Calculations on SiTi (Cmmm) (-1% uniaxial strain along [001]) with r2SCAN+rVV10 yield a mean atomic volume of 14.3 Å^3/atom.
With GW (G₀W₀@PBE), we obtain for Al5As4InP2 (Pmm2) a calculated bandgap energy of 1.81 eV.
With DFT-LDA, we obtain for Ba2GaSbS6 (Fm-3m) an E_form of -1.07 eV per atom.
With WC, we obtain for CrN2Nb (P-6m2) a net magnetization of 0.16 μB/atom.
Calculations on Ge8Hf2NbW (Pmmm) with PBE+rVV10L yield a density of states within about 0.4 eV of the Fermi energy of 0.427 states/eV per atom.
With DFT (PBE), we obtain for AgAl6AuHf4 (C2/m) (remark: doubtful: it includes the strain energy of another functional's geometry) an E_form of -0.44 eV per atom.
With EAM (force field), we obtain for Al4Mg3 (C2/m) (+2% biaxial strain in the (001) plane) (remark: doubtful: it relaxed to a cell whose proportions differ from the given one's by over 8%) a mean atomic volume of 19.6 Å^3/atom.
With PBE+D3, we obtain for ordered Sn0.125Si0.875C (P3m1) an electron effective mass m* of 0.39 m0.
Calculations on cinnabar (HgS) (P3221) (-2% biaxial strain in the (0001) plane) with PET-OMat-S+D3(BJ) (machine-learned potential) yield an E_strained − E_unstrained of 2.438 meV per atom and an average in-plane stress (tensile positive) of -0.871 GPa.
With DFT (PBEsol), we obtain for Ba3O9TaTi2 (P4/mmm) (at 3 GPa) a density of states within about 0.4 eV of the Fermi energy of 0.180 states/eV per atom.
With PBE+D3(BJ), we obtain for Cd3S2Se (P3m1) a calculated minimum vertical band gap of 0.591 eV.
With DFT (PBE), we obtain for ordered Ga0.5Al0.5As0.5Sb0.5 (R3m) (+1% biaxial strain in the (0001) plane) a lattice constant a of 4.265 Å, a unit-cell edge length c of 20.66 Å, a crystal density of 4.490 g/cm³, a mean nearest-neighbour (NN) spacing of 2.557 Å, a shortest bond length from Sb to its first coordination sphere of 2.642 Å and a d_max from Sb to its first coordination shell of 2.691 Å.
Calculations on RuNiAl2 (P4/mmm) with DFT (PBEsol) yield an E_form of -0.68 eV per atom.
Calculations on rhombohedral LaGaO3 (R-3c) (+2.4% biaxial strain in the (0001) plane, other dimensions held) with DFT (PBE) yield a lowest ω_opt(Γ) (< 0 if imaginary) of 39.87 cm^-1.
With r2SCAN meta-GGA, we obtain for Se4WZr (Pc) an E_form of -0.68 eV per atom.
Calculations on NbSTe (P-3m1) (P3m1 order with 25% unlike pairs) with PBE+D3(BJ) yield an E_form of -0.80 eV per atom.